Calculated properties

HSE06 ΔSCF on r2SCAN geometries gives a Ga atom (neighbours O at 1.89, 1.90, 1.93 and 1.94 Å; H at 1.76 Å; nearest metal Zn at 2.81 Å; 1.76 Å from the defect) at interstitial H (charge -1; as H on metal; nearest metals Ga at 1.8 Å, In at 2.0 Å, Ga at 2.9 Å, In at 2.9 Å and In at 3.0 Å) in amorphous InGaZnO4 (remark: not checked against measurements; a learned potential made the glass; usually not the lowest form at this charge; without the cell's charged background, about 0.2 eV higher per unit of positive charge) a Ga 2p core-level shift (CLS) from the mean Ga binding energy in the pristine film of -0.02 eV.

r2SCAN+rVV10 gives a gain peak (mostly the umbrella of CH3 bonded to Si) in the infrared difference spectrum (after less before, reacting groups only, field normal to the surface, 20 cm-1 line width) of the step O-H* + SiMe3Cl → O-SiMe3* + HCl on amorphous SiO2 slab bearing 4.1 OH per square nanometer of surface (1.5 nm² supercell) (remark: not checked against measurements; one small patch, and a learned potential made the glass; the product may have lower forms) an IR band strength gained per cell, quoted for a single line with the same peak height of 21 km/mol.